With DFT (r2SCAN), we obtain for Ge_Ga at the As core of the 90° Shockley partial dislocation in gallium arsenide (GaAs) in F-43m (Burgers vector 1/6⟨112⟩, line along ⟨110⟩, glide plane (111), core structure: glide set, with the double-period reconstruction, one defect per 16.0 Å of line) (remark: not checked against measurements; includes the potential of a charged line, which depends on the cell) a core-site defect level (+1/-1) above bulk Ev of 0.34 eV, a core-site defect level (-1/-2) above bulk Ev of 0.46 eV and a core-site defect level (-2/-3) above bulk Ev of 0.72 eV.